Compound  Space group  System  measured  Method  Result
rhombohedral Bi$_{3}$Te$_{4}$  R$\bar{3}$m  -  -  r²SCAN+rVV10  mass density 7.83 g/cm³; signed distance to the hull of all other phases (positive above) 68 meV per atom; cohesive energy (E$_{coh}$) 2.71 eV atom⁻¹; density of states at the Fermi energy 0.47 per eV per atom
monoclinic NaSr$_{2}$AlP$_{3}$  C2/m  -  -  r²SCAN  mass density 3.14 g/cm³; signed distance to the hull of all other phases (positive above) -9 meV per atom; cohesive energy (E$_{coh}$) 3.70 eV atom⁻¹
orthorhombic Ca$_{2}$MoO$_{4}$  Pbca  -  -  r²SCAN  mass density 4.35 g/cm³; signed distance to the hull of all other phases (positive above) 67 meV per atom; cohesive energy (E$_{coh}$) 5.77 eV atom⁻¹
Ti3SnC  Cmcm  -  -  r²SCAN  mass density 5.91 g/cm³; signed distance to the hull of all other phases (positive above) -28 meV per atom; cohesive energy (E$_{coh}$) 5.69 eV atom⁻¹; density of states at the Fermi energy 0.54 per eV per atom
La4CoO8  Cmmm  -  -  r²SCAN+U  mass density 6.88 g/cm³; signed distance to the hull of all other phases (positive above) 66 meV per atom
Ni2In-type rubidium sulphide  -  -  Rb2S (Fm-3m): density 2912 kg/m³ (298 K), cohesive energy 2.75 eV per atom (heats of formation)  r²SCAN  mass density 3.44 g/cm³; signed distance to the hull of all other phases (positive above) 56 meV per atom; cohesive energy (E$_{coh}$) 2.64 eV atom⁻¹
Ti4MoCo  P3m1  -  -  r²SCAN  mass density 6.24 g/cm³; signed distance to the hull of all other phases (positive above) 80 meV per atom; cohesive energy (E$_{coh}$) 4.95 eV atom⁻¹; density of states at the Fermi energy 0.93 per eV per atom
rhombohedral Y$_{2}$MnAl$_{3}$  R$\bar{3}$m  -  -  PBEsol  mass density 4.53 g/cm³; signed distance to the hull of all other phases (positive above) 37 meV per atom; density of states at the Fermi energy 0.65 per eV per atom
tetragonal TiFePt$_{2}$  P4/mmm  -  -  r²SCAN  mass density 14.28 g/cm³; signed distance to the hull of all other phases (positive above) 14 meV per atom; cohesive energy (E$_{coh}$) 5.94 eV atom⁻¹; density of states at the Fermi energy 0.37 per eV per atom
tetragonal Ba$_{3}$PbCl$_{8}$  I4/mmm  -  -  r²SCAN  mass density 3.93 g/cm³; signed distance to the hull of all other phases (positive above) 10 meV per atom; cohesive energy (E$_{coh}$) 4.14 eV atom⁻¹
YTiB4  P6/mmm  -  -  r²SCAN  mass density 4.90 g/cm³; signed distance to the hull of all other phases (positive above) 28 meV per atom; cohesive energy (E$_{coh}$) 6.44 eV atom⁻¹; density of states at the Fermi energy 0.24 per eV per atom
cubic Li$_{2}$AgBi  F$\bar{4}$3m  -  -  r²SCAN+rVV10  mass density 7.13 g/cm³; signed distance to the hull of all other phases (positive above) 40 meV per atom; cohesive energy (E$_{coh}$) 2.62 eV atom⁻¹; density of states at the Fermi energy 0.01 per eV per atom
V4SiTe4S4  F-43m  -  -  r²SCAN  mass density 4.72 g/cm³; signed distance to the hull of all other phases (positive above) 69 meV per atom; cohesive energy (E$_{coh}$) 4.19 eV atom⁻¹
hexagonal LiNbO$_{2}$ (lithium niobite)  P6$_{3}$/mmc  -  -  r²SCAN  mass density 5.75 g/cm³; signed distance to the hull of all other phases (positive above) -116 meV per atom; cohesive energy (E$_{coh}$) 6.03 eV atom⁻¹
Li4Ni3Ti3Nb2O16  P1  -  -  r²SCAN+U  mass density 4.35 g/cm³; signed distance to the hull of all other phases (positive above) 36 meV per atom
orthorhombic CaFeO(AsO$_{4}$)  P2$_{1}$2$_{1}$2$_{1}$  -  -  r²SCAN+U  mass density 4.15 g/cm³; signed distance to the hull of all other phases (positive above) 49 meV per atom
CON6  Pnma  -  -  r²SCAN+rVV10  mass density 1.82 g/cm³; signed distance to the hull of all other phases (positive above) 607 meV per atom; cohesive energy (E$_{coh}$) 4.60 eV atom⁻¹
NbFeGe  P-62m  -  -  r²SCAN  mass density 8.36 g/cm³; signed distance to the hull of all other phases (positive above) 19 meV per atom; cohesive energy (E$_{coh}$) 5.34 eV atom⁻¹; density of states at the Fermi energy 0.52 per eV per atom
cubic BaCu$_{3}$S$_{3}$  Pm$\bar{3}$n  -  -  r²SCAN+rVV10  mass density 5.28 g/cm³; signed distance to the hull of all other phases (positive above) -20 meV per atom; cohesive energy (E$_{coh}$) 4.32 eV atom⁻¹; density of states at the Fermi energy 0.29 per eV per atom
tetragonal GdFe$_{2}$B$_{2}$  I4/mmm  -  -  r²SCAN  mass density 7.85 g/cm³; signed distance to the hull of all other phases (positive above) 48 meV per atom; cohesive energy (E$_{coh}$) 5.45 eV atom⁻¹; density of states at the Fermi energy 0.33 per eV per atom
nevskite (bismuth monoselenide)  -  -  density 7.98 g/cm³  r²SCAN+rVV10  mass density 7.93 g/cm³; signed distance to the hull of all other phases (positive above) 5 meV per atom; cohesive energy (E$_{coh}$) 2.97 eV atom⁻¹; density of states at the Fermi energy 0.06 per eV per atom
theophrastite (nickel(II) hydroxide)  -  -  density 3850 kg/m³, or 3.85 g/cm³ (β)  r²SCAN+U+rVV10  mass density 4.07 g/cm³; signed distance to the hull of all other phases (positive above) -15 meV per atom
hexagonal YPdBi (yttrium palladium bismuthide)  P6$_{3}$/mmc  without spin polarization  -  r²SCAN  mass density 9.31 g/cm³; cohesive energy (E$_{coh}$) 4.36 eV atom⁻¹; density of states at the Fermi energy 0.21 per eV per atom
tetragonal ThPt$_{2}$  I4/mmm  -  -  r²SCAN  mass density 16.35 g/cm³; signed distance to the hull of all other phases (positive above) -63 meV per atom; cohesive energy (E$_{coh}$) 7.09 eV atom⁻¹; density of states at the Fermi energy 0.29 per eV per atom